DFT results

At the r2SCAN+rVV10 level, VBr3 in R-3 shows a calculated smallest valence-to-conduction band separation at the same k-point of 0.77 eV.
At the r²SCAN level, La₄MgSi₄ in Pnma shows a magnetization M of 0.00 Bohr magnetons per atom.
According to HSE06, IrKO₂ in R-3m has a calculated VBM–CBM gap of 3.37 eV.
At the r²SCAN level, ScZrW2MoC5 in Pmn21 shows a magnetization M of 0.00 Bohr magnetons per atom.
According to r2SCAN+rVV10, Au₂CuNbSe₄ in P-42m has a bulk modulus K of 38 GPa.
At the DD-r2SCANH with spin-orbit coupling level, NbRbSe₂ in R3m shows an offset of the lowest direct gap above the band gap computed with DD-r²SCANH of 0.19 eV.
According to r²SCAN, LuV₃₁C₃₁H in I4mm has a shear modulus G of 207 GPa and an elastic modulus of 504 GPa.
At the r2SCAN+rVV10 level, Ir₂NaNi₈Si₂Sr₆Zn₃ in P-3m1 shows a ρ of 5.70 g/cm³, a decomposition energy ΔEd (compound minus competing phases) of 37 meV per atom, an atomisation energy per atom of 4.00 eV atom⁻¹ and a density of states at the Fermi level of 0.55 per eV per atom.
According to r²SCAN, PKU-5 (Al4B6O15) has a fixed-lattice temperature coefficient of the bandgap dE_g/dT around 300 K using r2SCAN phonons of -0.612 meV/K.
According to r²SCAN, Co4ZnAl3 in Im-3m has a magnetization M of 0.00 Bohr magnetons per atom.
At the rev-vdW-DF2 level, Cu₂Sc₅Te₈ in R-3m shows a formation energy per atom of -0.94 eV atom⁻¹.
At the r2SCAN+rVV10 level, the (110) face of AlRbTe₂ in I-42d shows a surface energy γ of 0.36 J m⁻².